NiMo3B3 in No. 63 was studied in PBE, where its density equals 8.67 g/cm³, its energy above competing phases equals -2 meV/atom, its cohesive energy equals 6.56 eV/atom and its states at Fermi level equals 0.38 per eV per atom.
Within r2SCAN+rVV10, NH4CoCl3 in No. 173 is found to have a theoretical band gap of 1.52 eV.
VMnKO4 in No. 148 was studied in r2SCAN+U, where its formation energy equals -2.36 eV/atom.
Within r2SCAN+rVV10, Ag2S4O13 in No. 5 is found to have a density of 3.51 g/cm³ and a cohesive energy of 4.04 eV/atom.
Within r²SCAN, Ti2PbBaO6 in No. 25 is found to have a density of 6.86 g/cm³ and a cohesive energy of 6.10 eV/atom.
ZnAgAsS4 in No. 82 was studied in r²SCAN, where its magnetic moment equals 0.00 μB/atom.
GaInCdTe4 in No. 82 was studied in HSE06, where its theoretical band gap equals 1.83 eV.
Within r²SCAN, PtIrGd in No. 74 is found to have a formation energy of -0.96 eV/atom.